Computed values

clean Ru(0001) surface, band of the symmetric Ru-Si stretch of SiH bonded to three Ru (one mode per cell) at the reacting site after the step SiH3* → SiH2* + H* (earlier: SiH4 dissociates at its bond to H), supercell cross-section 1.0 nm² | rev-vdW-DF2 (remark: other bonds also changed, which the equation doesn't show; the product may have lower forms) | mean length of the stretching bonds 2.364 Å
bare, unpassivated (110) In₀.₅Ga₀.₅As, intact adsorbed SiMe2(NMe2)2, at a coverage of 0.69/nm² | r²SCAN on r²SCAN+rVV10 geometries (remark: the alloy is an ordered stand-in) | shift of the vacuum level by the adsorbate (relative to the adsorbate-free surface) -0.87 eV
surface reaction CCHCHCHCHC* + O* ⟶ CCHCHCHCC* + OH* on the Ir(100) slab | harmonic transition-state theory on RPBE//rev-vdW-DF2 | log10 of the forward rate constant in s⁻¹ (200 °C, per site at unit coverages) 2.9 | log10 of the forward rate constant in s⁻¹ (300 °C, per site at unit coverages) 4.8 | log10 of the forward rate constant in s⁻¹ (400 °C, per site at unit coverages) 6.2 | log10 of the backward rate constant in s⁻¹ (300 °C, per site at unit coverages) 1.9
an O vacancy with added H near the interface of HfO2/SiO2 on Si(001) (model 2), 1.0 Å into the amorphous SiO2 from interface 1, the upper (001) face of Si against SiO2 | HSE (remark: one site in one model) | net spin moment (charge state 0) 1 μB | length of the H atom's shortest bond, to Si (charge state 0) 1.465 Å | intrinsic atomic orbital (IAO) charge of the H atom (charge state 0) -0.20 e | largest Hirshfeld spin of one atom, on Si (charge state 0) 0.51 μB
(OH + H)/Si(100)-(2×1) (one pair per dimer, all OH on one side of the row), O atom (in C3HCoNO4; bonded to N, and to Si of the surface) of reacted Co(CO)3(NO) (turned into C3HCoNO4 (with H from the slab, on Si)), at a coverage of 0.85/nm² | PBEsol ΔSCF on r²SCAN+rVV10 geometries (remark: not checked against measurements; the surface is metastable, as it has a lower form; other products may be lower; less sure, as electrons probably drifted into a level that the hole pulls down) | core-level O 1s binding-energy shift (relative to O bonded to N in gaseous Co(CO)3(NO)) -3.85 eV
CuAl₂ [I4/mcm, #140], In randomly substituted for Al, Al-site fraction 9%, overall site fraction 6.2/100, no phonons, direction-averaged | LDA + Kubo-Greenwood on PBEsol geometries (remark: the extrapolation to zero broadening is over 20% unsure; may be somewhat high, as the method gives the perfect crystal a resistivity too) | residual resistivity 2.6 μΩ cm | residual resistivity per defect concentration 0.42 μΩ cm per % of sites
perovskite-phase BaZrO₃ with Ge occupying 1 of the Zr sites in 8 formula units, stress-free, space group Pm-3m | r²SCAN+rVV10 (remark: not checked against measurements; its symmetry isn't settled) | share of O in the valence band edge 0.99 | share of Zr in the conduction band edge 0.88 | share of Ba in the conduction band edge 0.06 | share of O in the conduction band edge 0.05
clean Rh(111) surface, band of the antisymmetric C-H stretch of CH3 bonded to two Rh (one mode per cell) at the reacting site before the step Me* + H* → CH4 (earlier: CH4 dissociates at a bond to H), supercell cross-section 1.0 nm² | rev-vdW-DF2 (remark: not checked against measurements) | infrared intensity (per cell, field normal to the surface) 0.0 km/mol
amorphous phase of In-Ga-Zn-O with 2:1:3 cation stoichiometry, O atom (bonded to 3 In and 1 Zn; 3.99 Å from the defect) at an O vacancy holding two H (charge 0; as two H on metals; the missing O was bonded to 1 Ga and 3 Zn; nearest metals Zn at 1.9 Å, Zn at 2.0 Å, Zn at 2.5 Å, Ga at 3.2 Å and Zn at 3.3 Å) | LAK on r²SCAN geometries (remark: such values missed their lab check; a learned potential made the glass) | quadrupole coupling C_Q of ¹⁷O -2.71 MHz
bixbyite Y₂O₃, Sn atom occupying an Y lattice site (Sn_Y), 6-fold O-coordinated Y site, mean distance 2.28 Å, total magnetic moment 0 μB for q = +1 and 1 μB for q = 0 | HSE (remark: one charge is never the lowest (negative U); such energies were too low in their lab check) | vertical photoionization energy (electron release from charge 0) 2.76 eV
bare anatase TiO2(101), reaction N2H4 → NHNH2* + H* (dissociative adsorption), 1.16 nm² cell | transition-state theory on rev-vdW-DF2//r²SCAN+rVV10 (remark: r2SCAN+rVV10 missed its lab check on barriers; a higher saddle may lie on the way) | log10 of the rate of crossing the barrier in s⁻¹ (from the gas at 1 Torr, per free site, 300 °C) 4.2 | log10 of the rate of crossing the barrier in s⁻¹ (from the gas at 1 Torr, per free site, 400 °C) 3.8 | log10 of the rate constant of crossing the barrier in s⁻¹ (from the adsorbed state, 100 °C) 0.6 | log10 of the rate constant of crossing the barrier in s⁻¹ (from the adsorbed state, 200 °C) 3.0 | log10 of the rate constant of crossing the barrier in s⁻¹ (from the adsorbed state, 300 °C) 4.6 | log10 of the rate constant of crossing the barrier in s⁻¹ (from the adsorbed state, 400 °C) 5.7
OH-terminated amorphous SiO₂ (4.1 OH/nm²), reaction O-H* + O-POCl2* → (O)2POCl* + HCl (later ligand exchange; following O-H* + POCl3 → O-POCl2* + HCl; the grafted P is bonded to one O of the surface), periodic surface cell, 1.45 nm² | ωB97M-V//r²SCAN+rVV10 (remark: not checked against measurements; one patch of a glass that a learned potential made) | reaction energy (to the separated products) 0.23 eV | reaction energy (to the separated products, at the best site found) 0.13 eV | reaction energy (to the adsorbed products, before desorption) -0.02 eV | desorption energy of the gaseous product 0.24 eV